DFT results

trigonal ReTaSi [P31m], neutral Re-on-Si antisite (6-fold site), 27 atoms per supercell, pure elements as reference by PBEsol → energy of formation 3.0 eV
MgTi5 [P-6m2], neutral Ti-on-Mg antisite, 24-atom cell, Ti-rich by HSE06 (remark: doubtful: it includes the strain energy of another functional's geometry) → energy of formation 0.1 eV
tetragonal Ga3PdPt4Sr2 [P-4m2], neutral vacancy on the Pt sublattice (site 3 of 3), 30 atoms per supercell, pure elements as reference by PET-OMat-S (machine-learned potential) → energy of formation 0.9 eV
monoclinic Al2In4N5As [Cm], neutral vacancy on the N sublattice (next to 1 Al), 36 atoms per supercell, pure elements as reference by optB88-vdW (remark: doubtful: it includes the strain energy of another functional's geometry) → energy of formation 2.3 eV